Computed values

Within DFT-PBE, N substituting for O (next to 3 Sn) in Sn3SiO8 (space group No. 148) (substitution level 1/16) is found to have a net spin moment of the cell of 1 μB and a largest spin moment on one atom of 0.612 μB.
B substituting for C in LiC (space group Immm) (under -1.5% of biaxial strain in the (100) plane, 1 in 16) was studied in mBJ (remark: doubtful), where its net spin moment of the cell equals 1 μB.
Within DFT-PBEsol, In substituting for Mo (next to 5 S and 1 Se) in Mo2W2S5Se3 (space group No. 8) (substitution level 1/4) (remark: doubtful) is found to have a net spin moment of the cell of 0.158 μB and a largest spin moment on one atom of 0.053 μB.
Within PBE+D3, a neutral missing Ga atom (site 3 of 4) in δ-GaSe (space group No. 186) (48-atom host supercell) (remark: doubtful) is found to have a net spin moment of the cell of 0.046 μB and a largest spin moment on one atom of 0.004 μB.
Within PBE0, Cl substituting for Se in Sn3SeTe2 (space group No. 164) (substitution level 1/4) is found to have a net spin moment of the cell of 1 μB and a largest spin moment on one atom of 0.045 μB.
Ni substituting for Zn (site 1 of 2) in Zn2CdMg3O6 (space group No. 156) (substitution level 1/6) was studied in PBEsol+U (remark: doubtful: the moment doesn't fit the electron count, so bands are partly filled on this k-mesh), where its net spin moment of the cell equals 2.125 μB and its largest spin moment on one atom equals 1.711 μB.
Within DFT-PBEsol, Be substituting for Al (site 2 of 2) in Al2Ga4SbAs5 (space group No. 156) (25% Be doping) (remark: doubtful) is found to have a net spin moment of the cell of 0.329 μB and a largest spin moment on one atom of 0.049 μB.
Within DFT-PBE, Ag substituting for Zn in ilmenite-type ZnGeO3 (substitution level 1/8) is found to have a net spin moment of the cell of 1 μB and a largest spin moment on one atom of 0.419 μB.
A neutral S antisite on the Mg site (site 3 of 3) in ZnMg6S7 (space group No. 166) (42-atom host supercell) was studied in r2SCAN+D3(BJ), where its net spin moment of the cell equals 2 μB and its largest spin moment on one atom equals 0.620 μB.
Within LAK, F substituting for O in NaO4I (space group No. 15) (substitution level 1/16) is found to have a net spin moment of the cell of 1 μB and a largest spin moment on one atom of 0.220 μB.
A neutral missing Zn atom (site 1 of 4) in ZnMgO2 (space group No. 8) (32-atom host supercell) was studied in DFT-PBEsol, where its net spin moment of the cell equals 2 μB and its largest spin moment on one atom equals 0.409 μB.
A neutral Si vacancy (site 1 of 2) in SiO2 (space group C2) (36-atom cell) was studied in DFT-PBEsol, where its net spin moment of the cell equals 2 μB and its largest spin moment on one atom equals 0.436 μB.
A neutral missing K atom in AlK2F5 (space group No. 123) (32-atom host supercell) was studied in AM05, where its net spin moment of the cell equals 1 μB and its largest spin moment on one atom equals 0.064 μB.
Within DFT (LDA), a neutral missing Te atom (next to 3 Sc) in Sc2Ge2Te5 (space group No. 164) (36-atom host supercell) (remark: doubtful: the moment doesn't fit the electron count, so bands are partly filled on this k-mesh) is found to have a net spin moment of the cell of 0.829 μB and a largest spin moment on one atom of 0.193 μB.
Within DFT (LDA), N substituting for O (next to 1 Pd) in PdSr2O3 (space group No. 71) (substitution level 1/15) (remark: doubtful: the moment doesn't fit the electron count, so bands are partly filled on this k-mesh) is found to have a net spin moment of the cell of 1.138 μB and a largest spin moment on one atom of 0.566 μB.
Within B3LYP, In substituting for Mg (site 1 of 2) in MgS (space group No. 186) (substitution level 1/16) (remark: doubtful) is found to have a net spin moment of the cell of 0.500 μB and a largest spin moment on one atom of 0.111 μB.
Within WC, Bi substituting for Si in GeSi2O6 (space group No. 5) (substitution level 1/8) is found to have a net spin moment of the cell of 1 μB and a largest spin moment on one atom of 0.331 μB.
Within DFT (LDA), Al substituting for Ge (site 1 of 2) in GeSi2N4 (space group No. 6) (substitution level 1/4) (remark: doubtful) is found to have a net spin moment of the cell of 0.000 μB and a largest spin moment on one atom of 0.000 μB.
N substituting for O (site 16 of 16) in Mo4SrBa3O16 (space group No. 1) (substitution level 1/32) was studied in r2SCAN+rVV10, where its net spin moment of the cell equals 1 μB and its largest spin moment on one atom equals 0.555 μB.
Within PBE+U, a neutral Ti antisite on the Sr site in cubic TiSrO3 (40-atom host supercell) is found to have a net spin moment of the cell of 2 μB and a largest spin moment on one atom of 1.798 μB.
A neutral As antisite on the In site (site 1 of 2) in GaIn3P2As2 (space group No. 38) (32-atom host supercell) was studied in DFT-PBE, where its net spin moment of the cell equals 0.000 μB and its largest spin moment on one atom equals 0.000 μB.
Within LDA+U, a neutral Cu-on-Ta antisite in sulvanite-type Cu3TaSe4 (space group P-43m) (32-atom cell) is found to have a net spin moment of the cell of 1.997 μB and a largest spin moment on one atom of 0.198 μB.
Neutral interstitial Zn in Zn2Ni3O8 (space group No. 186) (26-atom host supercell) was studied in DFT-r2SCAN, where its net spin moment of the cell equals 2.001 μB and its largest spin moment on one atom equals 0.822 μB.
La substituting for Ba (12-fold site) in Nb2SrBa3O9 (space group No. 164) (substitution level 1/6) was studied in DFT-HSE06 (remark: doubtful), where its net spin moment of the cell equals 1 μB and its largest spin moment on one atom equals 0.272 μB.
Within DFT-PBEsol, Bi substituting for Sn in Sn2GeSiO8 (space group Cmmm) (1 in 4) (remark: doubtful) is found to have a net spin moment of the cell of 0.121 μB and a largest spin moment on one atom of 0.027 μB.
Pb substituting for In in w-InN (25% Pb doping) was studied in DFT (LDA) (remark: doubtful), where its net spin moment of the cell equals 0.000 μB and its largest spin moment on one atom equals 0.000 μB.
Fe substituting for W (site 2 of 3) in MoW3S8 (space group No. 25) (substitution level 1/6) was studied in DFT-PBEsol, where its net spin moment of the cell equals 2 μB and its largest spin moment on one atom equals 1.954 μB.
Within RPBE, Zr substituting for La in CuLaOSe (space group No. 129) (substitution level 1/8) is found to have a net spin moment of the cell of 0.935 μB and a largest spin moment on one atom of 0.524 μB.
B substituting for Si (site 1 of 2) in HfSiO4 (space group No. 4) (substitution level 1/4) was studied in DFT-PBEsol, where its net spin moment of the cell equals 1 μB and its largest spin moment on one atom equals 0.283 μB.
Within DFT-PBE, a neutral missing N atom (site 3 of 4) in SiGe2N4 (space group No. 11) (28-atom host supercell) (remark: doubtful) is found to have a net spin moment of the cell of 0.331 μB and a largest spin moment on one atom of 0.049 μB.
I substituting for S in a sheet of Ge4SSe3 (substitution level 1/4) was studied in HSE03 (remark: doubtful), where its net spin moment of the cell equals 1 μB.
In substituting for Pb (4-fold site) in PbHfO3 (space group Pbam) (1 in 8) was studied in r2SCAN+rVV10 (remark: doubtful), where its net spin moment of the cell equals 1 μB.